DFT results

According to r²SCAN+rVV10 shifted to the HSE06 gap, PaCa<sub>2</sub>Tl<sub>3</sub>Se<sub>6</sub> in C2/m, No. 12 has a static refractive index n(0) of 2.63, a high-frequency relative permittivity of 6.90, a 589 nm refractive index of 2.86, an optical anisotropy Δn in the long-wavelength limit of 0.139, a birefringence (λ = 589 nm) of 0.179 and a photon energy at which the direct absorption coefficient reaches 1 μm⁻¹ of 2.69 eV.
At the r²SCAN shifted to the HSE06 gap level, disodium dithionate in P-31m, No. 162 shows a static refractive index n(0) of 1.59, a high-frequency relative permittivity of 2.52, a 589 nm refractive index of 1.60, an optical anisotropy Δn in the long-wavelength limit of 0.010, a birefringence (λ = 589 nm) of 0.017 and an Abbe no. of 55.
At the r²SCAN+rVV10 shifted to the HSE06 gap level, C<sub>2</sub>H<sub>5</sub>N<sub>3</sub>NaO<sub>4</sub>PS in P-1, No. 2 shows a static refractive index n(0) of 1.69, a high-frequency relative permittivity of 2.86, a 589 nm refractive index of 1.72, an optical anisotropy Δn in the long-wavelength limit of 0.242, a birefringence (λ = 589 nm) of 0.260 and an Abbe no. of 39.
At the r²SCAN+U shifted to the HSE06 gap level, Zn2Co3O8 in P63mc shows a static refractive index n(0) of 2.76, a high-frequency relative permittivity of 7.62, a 589 nm refractive index of 3.30, an optical anisotropy Δn in the long-wavelength limit of 0.338, a birefringence (λ = 589 nm) of 0.615 and a photon energy at which the direct absorption coefficient reaches 1 μm⁻¹ of 2.36 eV.